Simulation summary

Within HSE06, ZnN₆ in C2 (remark: without LO-TO splitting) is found to have an ω_max(Γ) of 2296 1/cm.
HgZnCdSe3 in Cc was studied in PET-OMat-S (machine-learned potential), where its ΔHf equals -0.50 eV/atom.
Within SevenNet-l3i5 (machine-learned potential), TlPF₄ in C2 is found to have a lowest zone-center optical phonon frequency (negative if imaginary) of 41.41 1/cm.
Ti₃Ge in I4/mmm was studied in r2SCAN, where its ΔHf equals -0.43 eV/atom.
Within LDA, NbRh₂Al₃ in P4/mmm (biaxial ε∥ = +2%, (001) plane) is found to have a lowest zone-center optical phonon frequency (negative if imaginary) of 112.5 1/cm.
Ge₂Bi₂S₅ in P3̄m1 was studied in BEEF-vdW, where its calculated band gap Eg equals 0.89 eV.
Within HSE12s, Ba₁₀InGa in I4/mmm is found to have a V/N of 57.1 Å³/atom.
SrAuSb in P-6m2 (-0.8% uniaxial strain along [11-20]) was studied in PBEsol+D3(BJ), where its DOS near EF (about ±0.2 eV) equals 0.206 states/eV per atom.